Computed values

crystal	space group	functional	electric field gradient Vzz at Pd [×10²¹ V/m²]	EFG asymmetry parameter η at the Pd site	modulus of the palladium nuclear quadrupole coupling e²Qq/h [MHz]	highest NQR transition frequency for Pd [MHz]	electric field gradient Vzz at Ga [×10²¹ V/m²]	EFG asymmetry parameter η at the Ga site
Au₂PdGa	Fmmm	r²SCAN	5.90	0.65	94.1	26.4	-4.97	0.64